Simulation summary

akimotoite (magnesium metasilicate), at 2.5 GPa
functional: DFT (r2SCAN)
H − H(Cm): -276.4 meV atom⁻¹